Calculated properties

formula, space group, system, functional, remark, result
CFe₆Si₂, "P-62m, hexagonal", in the ferromagnetic phase, GGA-PBEsol, without LO-TO splitting, highest optical phonon frequency at Γ 555 cm-1
Cr3Rh13, Amm2, -, GGA-PBEsol, doubtful, highest spin moment of any atom 1.233 μ_B
Ge₂NiP₃, "Cm, monoclinic", -, PET-OMat-S (machine-learned potential), -, lowest optical phonon frequency at Γ (imaginary shown as negative) 73.05 cm-1
In₂Ni₅Sn, "I4/mmm, tetragonal", -, DFT-LDA, -, DOS near EF (about ±0.2 eV) 0.624 states/eV per atom
Cs₂FeI₆Na, "P-3m1, trigonal", -, PET-OMat-S (machine-learned potential), without LO-TO splitting, highest optical phonon frequency at Γ 202 cm-1
Bi₂FeMnO₆, "R-3, rhombohedral", -, r²SCAN, -, calculated density 8.692 g/cm^3; mean NN distance 2.037 Å; unit cell dimension a 5.647 Å; unit-cell edge length c 12.96 Å; average of the 6 shortest interatomic distances from the Mn site 1.928 Å
dimorphite (As₄S₃), "Pnma, orthorhombic", biaxially strained by -0.5% in the (001) plane, mBEEF, -, me* 1.28 m_e
ordered Sr₀.₅Ca₁.₅RhAgN, "Fmmm, orthorhombic", -, WC, -, DOS near EF (about ±0.2 eV) 0.406 states/eV per atom